First-principles data

When polar orthorhombic (Pca21) ZrO2 with Be on 9.38% of the cation sites and compensating vacancies on 4.69% of the O sites (stress-free, one quasi-random Zr29Be3O61 cell) is calculated with r2SCAN meta-GGA (remark: a more distorted form of the stress-free polar phase is lower), the ⟨ε^S⟩, static relative permittivity is 23.3, the κ along the long axis a (static, fixed strain) is 21.5, the low-frequency dielectric constant along [010], clamped cell is 22.9 and the clamped static relative permittivity along the polar axis c is 25.6.
When chlorine at an interstitial site in silicon (charge +1, defect conc. 1E20 cm-3, w/o free-carrier scattering) is calculated with HSE06 (partly with r2SCAN force constants) + T-matrix and Boltzmann transport (remark: the same calculation in r2SCAN missed its lab check on dopants that give free carriers; from a small supercell, whose images affect the defect strongly; rough, as an atom is too loosely held to be harmonic), the mean phonon-defect scattering rate τ⁻¹ at 1 THz from the force-constant perturbation VK alone is 0.012 ns⁻¹, the mean phonon-defect scattering rate τ⁻¹ at 1.5 THz from the force-constant perturbation VK alone is 0.074 ns⁻¹, the mean phonon-defect scattering rate τ⁻¹ at 2 THz from the force-constant perturbation VK alone is 0.48 ns⁻¹, the mean phonon-defect scattering rate τ⁻¹ at 3 THz from the force-constant perturbation VK alone is 80 ns⁻¹, the mean phonon-defect scattering rate τ⁻¹ at 4 THz from the force-constant perturbation VK alone is 80 ns⁻¹ and the mean phonon-defect scattering rate τ⁻¹ at 6 THz from the force-constant perturbation VK alone is 61 ns⁻¹.
We ran r2SCAN meta-GGA on dissolved Co in Ta (space group P42/mnm) (remark: this method missed its lab check) and found that its equilibrium activation enthalpy of interstitial diffusion, with its most stable site as the zero of energy is 2.68 eV.
We ran HSE06 hybrid DFT on a vacant nitrogen site in aluminum nitride (total spin moment of 0 μB in the +1 charge state and 1 μB in the 0 charge state) (remark: the carrier changes its orbital on the way; such barriers missed their lab check, and real ones can be far lower) and found that its Marcus activation energy for electron capture by the defect in charge state +1 is 0.05 eV.
We ran PBEsol ΔSCF on HSE06 geometries on a Hf atom (bonded to 6 O at 1.93 to 2.31 Å; 2.0 Å from the defect's centre; 1.4 Å into the orthorhombic Hf0.5Zr0.5O2 from the interface) at an O vacancy (charge 0; 1.8 Å into the orthorhombic Hf0.5Zr0.5O2 from the interface) in a stack of orthorhombic-phase (100) Hf₀.₅Zr₀.₅O₂ on top of a-SiO₂ (remark: atoms' shifts narrowly missed their lab check; one small model of the interface; the alloy is an ordered stand-in; the frozen core made Hf's shifts 21% too large in test molecules) and found that its Hf 4f binding energy shift with respect to the same atom without the defect is -0.50 eV, its initial-state Hf 4f binding energy shift relative to the same atom in the defect-free structure is -0.05 eV and its final-state (screening) contribution to the Hf 4f binding energy shift relative to the same atom in the defect-free structure is -0.45 eV.
We ran ωB97M-V//r2SCAN+rVV10 on the reaction Ni* + DME(g) → Ni(DME)* (DME = 1,2-dimethoxyethane) at a top Ni atom (originally bonded to 5 Cl) on NiCl₂(101̄4) slab (surface unit cell of 1.44 nm²) (remark: not checked against measurements) and found that its energy change on ligand uptake is -1.37 eV.
We ran PBEsol on r2SCAN+rVV10 geometries on a free-standing (010) slab of polar orthorhombic (Pca21) Hf₀.₅Zr₀.₅O₂ with 6 cation layers (polar axis along c, alternating Hf and Zr planes, 3 H₂O adsorbed per 27 Å² surface cell on each side) (remark: the same calculation in r2SCAN+rVV10 missed its lab check) and found that its surface energy (mean of both faces, relative to the crystal and free H2O at 0 K) is -0.51 J/m2 and its ΔE per adsorbed H₂O with respect to the clean film (negative when adsorption is favored) is -1.279 eV.
When the gas-phase dissociation SiMe3(NEt2) → SiMe2(NEt2) + CH3 is calculated with r2SCAN-D4//ωB97X-D3(BJ) (remark: not checked against measurements), the BDE at 0 K is 3.52 eV.
When a pair made of hydrogen at an interstitial site and nitrogen at an interstitial site in monoclinic hafnium dioxide (space group P2₁/c) (lowest formation energy configuration for each q) is calculated with HSE06 hybrid DFT (remark: the pair may not be bound; the supercell may bias an open shell's anisotropy; not checked against measurements), the change in charged-state formation energy at EF = VBM, q = +3, hydrostatic ΔV/V = -1.5% is 133 meV, the change in charged-state formation energy at EF = VBM, q = +3, hydrostatic ΔV/V = +1.5% is -176 meV, the formation enthalpy change of the defect in charge state +3 with -2% equibiaxial strain in the (001) plane, Fermi energy at the valence-band edge is 117 meV, the formation enthalpy change of the defect in charge state +3 with +2% equibiaxial strain in the (001) plane, Fermi energy at the valence-band edge is -252 meV, the change in defect formation energy at -1% strain under uniaxial stress along [100], charge state +3, Fermi level at the VBM is -16 meV and the change in defect formation energy at +1% strain under uniaxial stress along [100], charge state +3, Fermi level at the VBM is 8 meV.
We ran r2SCAN meta-GGA on the Mo/TiN/Mo trilayer of bcc Mo(110) and N-terminated rock-salt TiN(111), 11 atomic planes thick (layers bottom-up, 10:9:10 surface cells, max. strain 0.9%, close-packed directions parallel) (remark: an idealized interface) and found that its interlayer separation, TiN to upper molybdenum is 1.24 Å, its shortest N-Mo distance across the top TiN/Mo interface is 2.07 Å and its shortest Ti-Mo distance across the top TiN/Mo interface is 2.91 Å.
We ran ωB97M-V/SMD//B3LYP-D4 with 12 explicit outer waters on [Cu(C₂H₇NO)(H₂O)₄]2+ (solvent: water) (octahedral, doublet, ligand bound by 1 alcohol OH and 1 amine N, protonated at coordinated alcohol O; ligand, in any protonation state: ethanolamine) and found that its total outer-water charge (IAO) is 0.46 e.
When ethylenediamine-assisted hydrolysis of the Si–O bond in the low-k organosilicate cluster model Si(CH₃)₃–OSiH₃ in aqueous solution (1 M etchant, 3 more waters treated explicitly, associative channel) is calculated with ωB97M-V/SMD//B3LYP-D4 (remark: this method missed its lab check), the Eel(reactant complex) − Eel(separated reactants) is -30.8 kJ/mol, the relative electronic energy of TS1 (Si–O formation and H transfer, separated reactants set to zero) is 28.8 kJ/mol, the electronic energy of the adduct intermediate relative to the separated reactants is 14.0 kJ/mol, the electronic energy ΔE of the second TS (rupture of the Si–O bond) measured from the separated reactants is 22.7 kJ/mol and the product complex (PC) electronic energy relative to infinitely separated reactants is -29.9 kJ/mol.
When the etch step (*O)3TiF + H2O(g) → (*O)2TiF(OH)···*OH (H2O adding across the Ti-O back bond; Ti in place of the reacting Si atom) on α-cristobalite SiO2(101) with 4.9 single silanols per nm² (1.63 nm² cell) is calculated with r2SCAN+rVV10 (remark: this method missed its lab check on barriers), the activation energy from the adsorbed state is 0.70 eV, the barrier height relative to the separated reactants is -0.04 eV and the reverse barrier is 0.19 eV.
When CCHCC* on Cu(111) is calculated with RPBE//rev-vdW-DF2 (remark: the same calculation in rev-vdW-DF2 missed its lab check), the E_form using CH₄ gas and H₂ gas as references is 9.21 eV.
When H₂S adsorbate on β-phase Si₃N₄(0001) with 6.0 Si-H and 6.0 NH nm⁻² (0.67 intact molecules per nm²) is calculated with RPBE-D3//r2SCAN+rVV10 (remark: not checked against measurements), the adsorption energy (negative if bound) is -0.29 eV.
When a Ga atom (bonded to 5 O at 1.89 to 2.00 Å) in gallium zinc oxide (amorphous, 5 Ga per 1 Zn) (pristine structure from quench run 1) is calculated with r2SCAN meta-GGA (remark: such values missed their lab check; a learned potential made the glass), the quadrupole interaction constant C_Q of the ⁷¹Ga nucleus is 24.6 MHz and the η (EFG) is 0.48.